Computed values

1. MgRuZn in #74: r²SCAN mean Bader basin volume V_Bader of Mg 6.2 Å3, mean Bader basin volume V_Bader of Ru 24.8 Å3, mean Bader basin volume V_Bader of Zn 16.1 Å3
2. Ba2Si5N8 in #31: r²SCAN mean Bader basin volume V_Bader of Ba 22.6 Å3, mean Bader basin volume V_Bader of Si 3.2 Å3, mean Bader basin volume V_Bader of N 16.0 Å3
3. Ti2WFe5B2 in #127: r²SCAN mean Bader basin volume V_Bader of Ti 9.1 Å3, mean Bader basin volume V_Bader of W 14.7 Å3, mean Bader basin volume V_Bader of Fe 11.6 Å3, mean Bader basin volume V_Bader of B 8.2 Å3
4. Zr4RhPt in #65: r²SCAN mean Bader basin volume V_Bader of Zr 16.7 Å3, mean Bader basin volume V_Bader of Rh 23.1 Å3, mean Bader basin volume V_Bader of Pt 25.3 Å3
5. ZrS2 in C2/m: r²SCAN mean Bader basin volume V_Bader of Zr 12.5 Å3, mean Bader basin volume V_Bader of S 28.6 Å3
6. NaCmCl4 in P-1: r²SCAN+rVV10 mean Bader basin volume V_Bader of Na 9.5 Å3, average Bader volume of Cm 18.9 Å3, mean Bader basin volume V_Bader of Cl 30.9 Å3
7. Sr2EuSe3 in #164: r²SCAN+rVV10 mean Bader basin volume V_Bader of Sr 19.4 Å3, mean Bader basin volume V_Bader of Eu 21.0 Å3, mean Bader basin volume V_Bader of Se 39.5 Å3
8. BaAlSiH in #156: r²SCAN mean Bader basin volume V_Bader of Ba 26.8 Å3, mean Bader basin volume V_Bader of Al 9.2 Å3, mean Bader basin volume V_Bader of Si 39.0 Å3, mean Bader basin volume V_Bader of H 9.8 Å3
9. MgPd4Sn3 in I4/mmm: r²SCAN mean Bader basin volume V_Bader of Mg 5.6 Å3, mean Bader basin volume V_Bader of Pd 19.8 Å3, mean Bader basin volume V_Bader of Sn 18.7 Å3
10. VMoNi4 in #12: r²SCAN mean Bader basin volume V_Bader of V 9.4 Å3, mean Bader basin volume V_Bader of Mo 13.5 Å3, mean Bader basin volume V_Bader of Ni 11.6 Å3
11. Sc4TiAl in Cmmm: r²SCAN mean Bader basin volume V_Bader of Sc 18.0 Å3, mean Bader basin volume V_Bader of Ti 26.0 Å3, mean Bader basin volume V_Bader of Al 32.8 Å3
12. BaNi(SeO3)2 in Pnma: r²SCAN+U mean Bader basin volume V_Bader of Ba 24.8 Å3, mean Bader basin volume V_Bader of Ni 8.9 Å3, mean Bader basin volume V_Bader of Se 14.2 Å3, mean Bader basin volume V_Bader of O 14.3 Å3